Computed values

At the mBEEF level, the Sc6WSb2 (10-10) surface in P-62m, #189 (film 19.6 angstroms in thickness) shows a workfunction of 3.16 eV.

At the DFT (r2SCAN) level, a substitutional As impurity at the Si site (As_Si) in LaPdSi in P63/mmc, #194 (site fraction 1/8) shows an energy of substitution of -1.31 eV.